Simulation summary

Compound & System & Method & Remark & Energy change on adsorption of the intact molecule (negative if bound) [eV] \\
\hline
a-HfO$_{2}$ with a surface OH coverage of 6.7 per nm² & GeCl4 adsorbed, 1.19 nm² cell & HSE06-D3(BJ)//r2SCAN+rVV10 & not checked against measurements; one patch of a glass that a learned potential made & -1.44 \\